Simulation summary

aqueous-phase oxidative attack of H2O2 on the Ge–Ge bond of a GeH2(GeH3)-GeH3 cluster representing germanium, no further explicit waters, etchant at 1 mol/L, one-step oxidation by PBE0-D3(BJ)/SMD//B3LYP-D4 (remark: this method missed its lab check; the change with temperature is unreliable; a closed shell was kept, though an open one is lower; B3LYP-D4 and ωB97M-V disagree, so the saddle may be misplaced; ωB97M-V's barriers for Ge and SiGe are far above those from measured etch rates) -> log10 of the pseudo-first-order Eyring rate constant per bond in s⁻¹ at 80 °C and 1 mol/L etchant -11.5
cleavage of the Si–Ge bond by aqueous HF2⁻ in the Si(OH)2F-GeH3 cluster model of SiGe, explicit solvation by 3 further H2O, 1 mol dm⁻³ etchant, by an associative mechanism by PBE0-D3(BJ)/SMD//B3LYP-D4 (remark: this method missed its lab check; the change with temperature is unreliable; ωB97M-V's barriers for Ge and SiGe are far above those from measured etch rates) -> log10 of the pseudo-first-order Eyring rate constant per bond in s⁻¹ at 80 °C and 1 mol/L etchant 4.5
hydrolytic cleavage of the Si-C bond in aqueous Si(OH)3-CH3 (a cluster representing a low-k OSG dielectric), neat H₂O, direct path not via an adduct, 2 added explicit H₂O by r2SCAN-D4/SMD//B3LYP-D4 (remark: this method missed its lab check; the change with temperature is unreliable) -> log10 k (Eyring, per bond, k in s⁻¹, 80 °C, pure water) -17.2, log10 k (Eyring, per bond, k in s⁻¹, 160 °C, pure water) -13.5
cleavage of the Si–N bond of the silicon nitride cluster model SiF3-NHSiH3 by HF in aqueous solution, explicit solvation by 2 further H2O, 1 mol dm⁻³ etchant, by an associative mechanism by PBE0-D3(BJ)/SMD//B3LYP-D4 (remark: this method missed its lab check; the change with temperature is unreliable; rough, as its top isn't a saddle; ωB97M-V's Si-N barriers are far below those from measured etch rates) -> log10 of the pseudo-first-order Eyring rate constant per bond in s⁻¹ at 80 °C and 1 mol/L etchant 6.4
Si-O bond breaking by H2O, with assistance from H3PO4, in the water-solvated SiH(GeH3)2-OH cluster model of SiGe, explicit solvation by 3 further H2O, 1 mol dm⁻³ etchant, by an associative mechanism by PBE0-D3(BJ)/SMD//B3LYP-D4 (remark: this method missed its lab check; the change with temperature is unreliable) -> log10 of the pseudo-first-order Eyring rate constant per bond in s⁻¹ at 80 °C and 1 mol/L etchant 1.0, log10 of the pseudo-first-order Eyring rate constant per bond in s⁻¹ at 160 °C and 1 mol/L etchant 1.3
aqueous cleavage of the Si-Si bond of SiH2-SiH2 in the ring SiH2(SiH2)4 (a cluster model of amorphous silicon) by water, neat H₂O, direct path not via an adduct, 3 added explicit H₂O by LC-ωPBE-D3(BJ)/SMD//B3LYP-D4 (remark: this method missed its lab check; the change with temperature is unreliable) -> log10 k (Eyring, per bond, k in s⁻¹, 80 °C, pure water) -7.1, log10 k (Eyring, per bond, k in s⁻¹, 160 °C, pure water) -5.0
aqueous cleavage of the Ti-N bond of Ti(OH)3-NHTi(OH)3 (a cluster model of the oxidised surface of a nitride of Ti) by two HF, 3 additional explicit water molecules, 1 M preassociated etchant, incoming ligand binds to the metal first by ωB97M-V/C-PCM//B3LYP-D4 (remark: this method missed its lab check; the change with temperature is unreliable; the metal has fewer neighbors than in many solids, so may react far more easily than its film; the metal may hold too few waters; ωB97M-V's barriers on metals are below measured ones; forms with a further bridge, which can be much lower, were left out) -> log10 of the Eyring rate constant per bond (s⁻¹) at 80 °C and 1 M preassociated etchant 8.9
attack of aqueous HF2⁻, accompanied by NH4⁺, that breaks the Ge–Ge bond of the Ge cluster model GeH2(OH)-GeH3, reactants plus 3 explicit H2O, preformed etchant complex conc. 1 M, direct non-adduct route by PBE0-D3(BJ)/SMD//B3LYP-D4 (remark: this method missed its lab check; the change with temperature is unreliable; ωB97M-V's barriers for Ge and SiGe are far above those from measured etch rates) -> log10 of the Eyring rate constant per bond (s⁻¹) at 80 °C and 1 M preassociated etchant -8.0